{"formula": "IrO₂ (iridium(IV) oxide)", "sg": "P4₂/mnm", "case": "V(O)⁰ center", "xc": "r²SCAN", "vacancy-induced change in total magnetic moment [Bohr magnetons]": 0.00}
{"formula": "La2IrSi3", "sg": "C2221", "case": "neutral La vacancy", "xc": "r2SCAN+rVV10", "vacancy-induced change in total magnetic moment [Bohr magnetons]": 0.00}
{"formula": "AgCd₄InSe₄Te₂", "sg": "C2", "case": "V(Cd)⁰ center", "xc": "r2SCAN+rVV10", "vacancy-induced change in total magnetic moment [Bohr magnetons]": 0.00}
{"formula": "scheelite-type zirconium orthogermanate", "case": "V(O)⁰ center", "xc": "r²SCAN", "vacancy-induced change in total magnetic moment [Bohr magnetons]": 0.00}